Computed values

crystal	case	theory	remark	result
substrate-free Hf0.5Zr0.5O2 film 8 cation layers thick, cut parallel to the (-101) plane of the monoclinic P21/c crystal	alternately stacked Hf and Zr planes, NH replacing O at a coverage of 3 per 35 Å² cell on each face	one-shot HSE06 on r2SCAN+rVV10 orbitals and geometries	not checked against measurements; sensitive to the arrangement of H; the k-mesh can miss a band edge	electron affinity (from the bulk band edge, mean of both faces) 0.75 eV
substrate-free HfO2 film 6 cation layers thick, cut parallel to the (010) plane of the monoclinic P21/c crystal	O-to-N exchange at 3:2, 1× per face per 26 Å² cell	HSE06 on r2SCAN+rVV10 geometries	not checked against measurements; the k-mesh can miss a band edge	electron affinity (from the bulk band edge, mean of both faces) 3.37 eV
slab model of the orthorhombic Pca21 ZrO2 (101) surface (free-standing, 8 cation layers)	polar c axis, 1 O replaced by N on the positive surface and 1 by F on the negative surface per 37 Å² cell	one-shot HSE06 on r2SCAN+rVV10 orbitals and geometries	not checked against measurements; the k-mesh can miss a band edge	electron affinity (from the bulk band edge, polarization's positive face) 1.63 eV; electron affinity (from the bulk band edge, polarization's negative face) 2.55 eV